Computed values

1. HHgOF (P212121, no. 19), N_O defect, substituted fraction x = 1/8: DD-RSH-CAM (remark: doubtful) theoretical widest gap near the Fermi level 3.366 eV
2. Mn (manganese) (Fm-3m, no. 225), Fe_Mn defect, substituted fraction x = 1/27: HSE06 (remark: doubtful: the cell isn't fully relaxed) substitution energy 2.00 eV
3. Pt12AgZn3 (P4/mmm, no. 123), Ag_Zn^0 defect (site 1 of 2), supercell size: 32 atoms, reference: pure elements: MACE-MPA-0 (machine-learned potential) formation energy 1.51 eV
4. Pd5HgAs (P4/mmm), neutral Hg interstitial, 28-atom cell: r2SCAN largest shift of a host atom 0.159 Å
5. Cs3CdBr5 (I4/mcm), neutral Cs vacancy (10-fold site), 36-atom cell, from the pure elements: HSE06 (remark: doubtful: it includes the strain energy of another functional's geometry) formation energy 5.44 eV
6. (11-20)-oriented Pb2SeTe surface (R3m, no. 160), 8.7 Å thin film: LDA electron affinity 3.85 eV
7. KAgCO3 (Pcca), neutral C vacancy, 24-atom cell: r2SCAN (remark: doubtful: two programs disagree under PBEsol) largest spin moment on one atom 0.976 μB
8. fergusonite lutetium niobate (C2/c, no. 15): MACE-MPA-0 (machine-learned potential) formation energy -3.30 eV per atom